Task: estimate the r2SCAN result for Mo5 Nb1 Ti3 (Imm2).
Answer: Ti–neighbour distance averaged over the 14 closest atoms 2.966 Å

Task: estimate the r2SCAN result for Mo2 Pd2 Ti1 V1 (Imma).
Answer: Ti–neighbour distance averaged over the 14 closest atoms 2.865 Å

Q: What does r2SCAN give for TiNb3Mo5 (Imm2)?
A: The Ti–neighbour distance averaged over the 14 closest atoms is 2.972 Å.

Task: estimate the r2SCAN result for Mo5 Ta3 Ti1 (Cm).
Answer: Ti–neighbour distance averaged over the 14 closest atoms 2.965 Å and Ta–neighbour distance averaged over the 14 closest atoms 2.968 Å

Q: What does r2SCAN give for Ge6 Hf1 Si2 Ti1 W2 (C2)?
A: The Ti–neighbour distance averaged over the 14 closest atoms is 2.918 Å and the Hf–neighbour distance averaged over the 14 closest atoms is 2.944 Å.